First-principles data

Task: estimate the DFT (r2SCAN) result for boron trapped by the silicon vacancy in niobium disilicide (NbSi2) in P6_222, no. 180 (remark: not checked against measurements).
Answer: log10 of the vacancy concentration per host atom required to trap 50% of the B at 100 °C -24.8, log10 of the vacancy concentration per host atom required to trap 50% of the B at 400 °C -14.4 and log10 of the vacancy concentration per host atom required to trap 50% of the B at 800 °C -9.6

Q: What does RPBE on rescaled r2SCAN geometries give for boron trapped by the platinum vacancy in platinum dialuminide (PtAl2) in Fm-3m, no. 225 (remark: not checked against measurements; the lowest interstitial has a host atom off its site, which may take a high barrier to reach; in the undisturbed crystal it would dissolve less, bind to vacancies much more strongly and perhaps move faster)?
A: The log10 of the vacancy concentration per host atom required to trap 50% of the B at 100 °C is -32.1, the log10 of the vacancy concentration per host atom required to trap 50% of the B at 400 °C is -17.7 and the log10 of the vacancy concentration per host atom required to trap 50% of the B at 800 °C is -11.0.

Task: estimate the RPBE on rescaled r2SCAN geometries result for boron trapped by the nitrogen vacancy in zirconium(III) nitride (ZrN) in Fm-3m, no. 225 (remark: not checked against measurements).
Answer: log10 of the vacancy concentration per host atom required to trap 50% of the B at 100 °C -57.8, log10 of the vacancy concentration per host atom required to trap 50% of the B at 400 °C -31.8 and log10 of the vacancy concentration per host atom required to trap 50% of the B at 800 °C -19.7

Q: What does RPBE on rescaled r2SCAN geometries give for B trapped at a vacancy of Al in AuAl2 in Fm-3m (remark: not checked against measurements; the lowest interstitial has a host atom off its site, which may take a high barrier to reach)?
A: The log10 of the vacancy concentration per host atom required to trap 50% of the B at 100 °C is -28.2, the log10 of the vacancy concentration per host atom required to trap 50% of the B at 400 °C is -15.7 and the log10 of the vacancy concentration per host atom required to trap 50% of the B at 800 °C is -9.9.